{"formula": "Ru3Te8", "sg": "No. 148", "case": "point defect V(Te)[0] (4-fold site), 33-atom cell", "xc": "r2SCAN meta-GGA", "calculated gap between filled and empty levels [eV]": 0.000}
{"formula": "CsRbCa2Bi2", "sg": "No. 99", "case": "point defect V(Cs)[0], 24-atom cell", "xc": "SOGGA11-X", "remark": "doubtful", "calculated gap between filled and empty levels [eV]": 1.326, "net spin moment of the cell [μB]": 1}
{"formula": "paratellurite (tellurium(IV) oxide)", "case": "vanadium replacing Te, 1 in 8", "xc": "HSE06 hybrid DFT", "calculated gap between filled and empty levels [eV]": 2.889, "net spin moment of the cell [μB]": 1, "largest spin moment on one atom [μB]": 0.933}
{"formula": "YZnGeN3", "sg": "No. 9", "case": "point defect V(N)[0] (next to 1 Ge, 2 Y and 1 Zn), 36-atom cell", "xc": "DD-r²SCANH", "calculated gap between filled and empty levels [eV]": 1.423, "net spin moment of the cell [μB]": 1, "largest spin moment on one atom [μB]": 0.072}
{"formula": "RuAgF6", "sg": "No. 148", "case": "point defect Ag(i)[0], 32-atom cell", "xc": "CAM-B3LYP", "calculated gap between filled and empty levels [eV]": 3.252, "net spin moment of the cell [μB]": 11, "largest spin moment on one atom [μB]": 2.270}
{"formula": "Ag3PSe4", "sg": "No. 121", "case": "point defect Au(Ag) (site 1 of 2), 1 in 12", "xc": "DFT (PBEsol)", "calculated gap between filled and empty levels [eV]": 0.000}
{"formula": "ilmenite NiTiO3", "sg": "R-3", "case": "Ba substituting for Ti, 1 in 8", "xc": "HSE06 hybrid DFT", "remark": "not the ground state", "calculated gap between filled and empty levels [eV]": 1.686, "net spin moment of the cell [μB]": 14, "largest spin moment on one atom [μB]": 1.741}
{"formula": "CuH3NCl", "sg": "No. 199", "case": "point defect V(Cl)[0], 48-atom cell", "xc": "sX-LDA", "calculated gap between filled and empty levels [eV]": 0.665, "net spin moment of the cell [μB]": 1, "largest spin moment on one atom [μB]": 0.196}
{"formula": "In5Ga3Te2Se6", "sg": "No. 156", "case": "point defect Ga(In)[0] (site 5 of 5), 48-atom cell", "xc": "DFT-LDA", "calculated gap between filled and empty levels [eV]": 0.022}
{"formula": "Ba3UAgS6", "sg": "R-3c", "case": "Cd substituting for Ag, 1 in 4", "xc": "TASK", "calculated gap between filled and empty levels [eV]": 0.000}
{"formula": "Ge7Si", "sg": "Pm", "case": "neutral Ge vacancy (site 4 of 7), 32-atom cell", "xc": "DFT (PBEsol)", "calculated gap between filled and empty levels [eV]": 0.000}
{"formula": "BaRh2Si9", "sg": "No. 2", "case": "point defect V(Rh)[0] (site 1 of 2), 48-atom cell", "xc": "DFT-LDA", "calculated gap between filled and empty levels [eV]": 0.000}
{"formula": "La3NTe3", "sg": "C2/m", "case": "P substituting for Te (next to 5 La and 1 Te), 16.7% P", "xc": "BEEF-vdW", "calculated gap between filled and empty levels [eV]": 0.363}
{"formula": "PdCuGaO4", "sg": "No. 74", "case": "point defect Ga(Cu)[0], 28-atom cell", "xc": "HSE06 hybrid DFT", "remark": "doubtful: the moment doesn't fit the electron count, so bands are partly filled on this k-mesh", "calculated gap between filled and empty levels [eV]": 0.000, "net spin moment of the cell [μB]": 1, "largest spin moment on one atom [μB]": 0.567}
{"formula": "In6GaPAs6", "sg": "No. 160", "case": "point defect Ga(As)[0] (site 1 of 6), 42-atom cell", "xc": "mBEEF", "remark": "doubtful: the moment doesn't fit the electron count, so bands are partly filled on this k-mesh", "calculated gap between filled and empty levels [eV]": 0.000}
{"formula": "ordered GaP0.75Sb0.25", "sg": "No. 156", "case": "point defect V(P)[0] (site 1 of 3), 32-atom cell", "xc": "HSE06 hybrid DFT", "calculated gap between filled and empty levels [eV]": 0.000}
{"formula": "B20 CoSi", "sg": "P213", "case": "Sb substituting for Co, 1 in 16", "xc": "PBEsol+U", "calculated gap between filled and empty levels [eV]": 0.000}
{"formula": "Cu2HgGeS2Se2", "sg": "No. 5", "xc": "DFT (PBEsol)", "calculated gap between filled and empty levels [eV]": 0.000}
{"formula": "ordered InAs0.5Sb0.5", "sg": "No. 26", "case": "point defect V(Sb)[0], 32-atom cell", "xc": "DFT-LDA", "calculated gap between filled and empty levels [eV]": 0.000}
{"formula": "RuAgBi2O6", "sg": "R3", "case": "neutral Cu interstitial, 30-atom cell", "xc": "r2SCAN meta-GGA", "calculated gap between filled and empty levels [eV]": 0.000}
{"formula": "Sr2AgCuAs2", "sg": "P-6m2", "case": "neutral As vacancy (next to 3 Cu), 24-atom cell", "xc": "PBEsol+D3(BJ)", "calculated gap between filled and empty levels [eV]": 0.000}
{"formula": "Ba2SrNBi", "sg": "No. 123", "xc": "HSE06 hybrid DFT", "calculated gap between filled and empty levels [eV]": 0.257}
{"formula": "Mo2SSe2Te", "sg": "P-6m2", "case": "P substituting for S, 25% P", "xc": "CAM-B3LYP", "remark": "doubtful: a missing or small moment may come from starting with too little spin, or none", "calculated gap between filled and empty levels [eV]": 0.000, "net spin moment of the cell [μB]": 0.000, "largest spin moment on one atom [μB]": 0.000}
{"formula": "BaMo6Te6", "sg": "No. 174", "case": "point defect In(Mo) (site 1 of 2), 1 in 12", "xc": "TM", "remark": "doubtful: a missing or small moment may come from starting with too little spin, or none", "calculated gap between filled and empty levels [eV]": 0.000}
{"formula": "ordered Cd0.6Hg0.4Te", "sg": "No. 8", "case": "point defect S(Te) (next to 4 Cd), 1 in 15", "xc": "DFT (PBEsol)", "calculated gap between filled and empty levels [eV]": 0.000}
{"formula": "Bi3Te2Se", "sg": "No. 164", "case": "point defect Sb(Bi) (site 2 of 3), 1 in 18", "xc": "HSE06 hybrid DFT", "calculated gap between filled and empty levels [eV]": 0.000}
{"formula": "HfSn4S3Se7", "sg": "No. 156", "case": "point defect Fe(Sn) (site 3 of 4), 1 in 12", "xc": "r²SCANh", "calculated gap between filled and empty levels [eV]": 0.000, "net spin moment of the cell [μB]": 2, "largest spin moment on one atom [μB]": 2.795}
{"formula": "In7AlAs8", "sg": "I-4m2", "xc": "PBEsol+D3", "calculated gap between filled and empty levels [eV]": 0.000}
{"formula": "YWN2", "sg": "No. 62", "case": "point defect P(N) (next to 3 W and 3 Y), 1 in 16", "xc": "HSE06 hybrid DFT", "calculated gap between filled and empty levels [eV]": 0.000}
{"formula": "beta-gallium monoselenide", "sg": "No. 194", "case": "point defect Mo(Ga), 1 in 16", "xc": "rev-vdW-DF2", "calculated gap between filled and empty levels [eV]": 0.000}
{"formula": "Ag2CdSiSe4", "sg": "I-42m", "case": "Sb substituting for Cd, 1 in 4", "xc": "HSE06 hybrid DFT", "calculated gap between filled and empty levels [eV]": 0.000}
{"formula": "In6AlP6Sb", "sg": "No. 160", "xc": "r2SCAN meta-GGA", "calculated gap between filled and empty levels [eV]": 0.000}